Simulation summary

strontium tin arsenide (SrSn2As2) (R-3m); r²SCAN+rVV10; CIE L* 74; CIE a* 1; CIELAB b* -8; C* 8
palladium indium telluride (Pd6InTe2) (P-62m); DFT-r2SCAN; CIE L* 80; CIE a* 1; CIELAB b* 3; C* 3